First-principles data

Calculations on a (010) slab of CoNiSi2 (Pmn21) (t_film = 5.2 Å) with r²SCAN yield a computed energy band gap of 0.00 eV.
Calculations on a 2D sheet of Hf3TiS8 (P2/m) (2-layer slab) with rev-vdW-DF2 yield a computed energy band gap of 0.53 eV.